At the HSE06 on r2SCAN+rVV10 geometries level, a t-HfO2 (001) slab in vacuum (P42/nmc, 6 cation layers) (indexed on a 3.6 × 3.6 × 5.2 Å cell, with 3 H2O taken up on each face per 25 Å² cell) (remark: not checked against measurements; the film left that phase as it relaxed, and what it became depends on the search) shows an excess energy per surface area (mean of both faces, relative to the crystal and free H2O at 0 K) of -0.673 J/m² and an energy relative to the bulk monoclinic (P21/c) phase and free H2O at 0 K of -23.3 meV per cation.

According to r2SCAN+rVV10, a free-standing Hf0.5Zr0.5O2 slab (parent phase: polar orthorhombic Pca21, orientation: (111), cation layers: 3) (polar axis c, Hf and Zr in alternate planes, in-plane lattice relaxed, with areas as cut, bare) (remark: not checked against measurements; includes the effect of the field from its faces' net charge) has an excess energy per surface area (mean of both faces, relative to the crystal) of 1.520 J/m² and an energy relative to the bulk monoclinic (P21/c) phase of 756.1 meV per cation.

According to r2SCAN+rVV10, a free-standing ZrO2 slab (parent phase: polar orthorhombic Pca21, orientation: (001), cation layers: 8) (polar axis c, in-plane lattice relaxed, with areas as cut, bare, faces named by its polarization as cut) (remark: not checked against measurements; the film left that phase as it relaxed, and what it became depends on the search) has an excess energy per surface area (mean of both faces, relative to the crystal) of 1.518 J/m², an energy relative to the bulk monoclinic (P21/c) phase of 350.9 meV per cation and a vacuum level at the polarization's positive face minus that at its negative face of 0.00 eV.